| crystal | space group | functional | result |
|---|---|---|---|
| Cs₃Np₂Cl₉ | No. 167 | r2SCAN+U | volume 34.3 Å³ per atom |
| Y8PtTe4S3 | R-3m | r2SCAN+rVV10 | absorption of a small sphere in water (400 to 700 nm) 20 μm²/μm³; absorption of a small sphere in water (700 to 1350 nm) 11 μm²/μm³ |
| Ta2TeSe2 | P21/m | r2SCAN | resistivity times mean free path along worst axis 91.7 ×10⁻¹⁶ Ω m² |
| NiCoRhO₄ | No. 91 | HSE06 | sizes of the largest moments within atomic spheres (Co) 2.53 μB; sizes of the largest moments within atomic spheres (Ni) 1.63 μB; sizes of the largest moments within atomic spheres (Rh) 0.54 μB |
| TaNiRh₂ | No. 123 | r2SCAN | site moments (Ta) -0.08 μB; site moments (Ni) 0.48 μB; site moments (Rh) 0.20 μB |
| HfCo6Ga5 | Cmmm | r2SCAN | sizes of spin moments (with spin-orbit coupling, Co) 0.88 μB |
| C₁₂H₂₆N₆O₈ | No. 2 | r2SCAN+rVV10 | shear modulus 10.5 GPa; Young's modulus 27.6 GPa; Poisson ratio 0.32; density 1.56 g/cm³; hydrostatic bulk modulus 17.9 GPa; universal anisotropy index 13 |
| NbICl₃ | No. 71 | r2SCAN+rVV10 | electrons per atom (filled shells, Nb 4d) 3.8; electrons per atom (filled shells, I 5p) 4.9; band centre from the valence band top (filled shells, I 5p) -2.36 eV; electrons per atom (filled shells, Cl 3p) 5.3; band centre from the valence band top (filled shells, Cl 3p) -3.02 eV |
| ordered ZrSb₀.₅As₀.₅ | No. 160 | r2SCAN | colour CIELAB (L*) 76; colour CIELAB (a*) 0.00; colour CIELAB (b*) 2; colour CIELAB (C*) 2 |
| Mg2Pd4SnBi | R-3m | r2SCAN | colour CIELAB (L*) 72; colour CIELAB (a*) 3; colour CIELAB (b*) -3; colour CIELAB (C*) 5 |
| LaMg₅Pd₂ | No. 71 | r2SCAN | bulk modulus 57 GPa |
| AlRhCl₆ | No. 5 | r2SCAN+rVV10 | field gradient Vzz (Al) 0.25 ×10²¹ V/m²; field gradient's asymmetry (Al) 0.04; quadrupole coupling size (Al) 0.894 MHz; highest NQR line (Al) 0.268 MHz; field gradient Vzz (Rh) -0.112 ×10²¹ V/m²; field gradient's asymmetry (Rh) 0.51 |